Crystal	Space group	Case	Functional	Remark	Result
orthorhombic Si2CN4	#41	B_{C} defect	DD-RSH-CAM	-	nearest-neighbor B-N distance (charge state +1) 1.30 Å; B dopant offset from the lattice site at q = +1 0.00 Å; nearest-neighbor B-N distance (charge state 0) 1.29 Å; B dopant offset from the lattice site at q = 0 0.10 Å; nearest-neighbor B-N distance (charge state -1) 1.29 Å; B dopant offset from the lattice site at q = -1 0.09 Å
monoclinic ordered Ga0.125Al0.875N	#8	B_{N} defect, an ordered alloy, on the 4b site with 3 Al + 1 Ga neighbours at a mean 1.90 Å	HSE06	this charge state isn't settled	nearest-neighbor B-N distance (charge state +4) 1.49 Å; B dopant offset from the lattice site at q = +4 2.49 Å; nearest-neighbor B-N distance (charge state +2) 1.53 Å; B dopant offset from the lattice site at q = +2 1.91 Å; nearest-neighbor B-Ga distance (charge state +1) 2.09 Å; B dopant offset from the lattice site at q = +1 0.04 Å
monoclinic ordered Sc0.125Al0.875N	#8	B_{Sc} defect, an ordered alloy	HSE06	this charge state isn't settled	nearest-neighbor B-N distance (charge state +2) 1.51 Å; B dopant offset from the lattice site at q = +2 0.54 Å; nearest-neighbor B-N distance (charge state 0) 1.66 Å; B dopant offset from the lattice site at q = 0 0.07 Å
wurtzite InN	#186	B_{N} defect	DD-RSH-CAM	-	nearest-neighbor B-N distance (charge state +2) 1.29 Å; B dopant offset from the lattice site at q = +2 2.98 Å
α-Si3N4	P31c	B on Si's site, on the 6c site with 4 N neighbours at a mean 1.73 Å	DD-RSH-CAM	this charge state isn't settled	nearest-neighbor B-N distance (charge state +1) 1.55 Å; B dopant offset from the lattice site at q = +1 0.10 Å; nearest-neighbor B-N distance (charge state 0) 1.58 Å; B dopant offset from the lattice site at q = 0 0.09 Å; nearest-neighbor B-N distance (charge state -1) 1.60 Å; B dopant offset from the lattice site at q = -1 0.01 Å
wurtzite AlN	P63mc	interstitial B	HSE06	-	nearest-neighbor B-N distance (charge state -3) 1.57 Å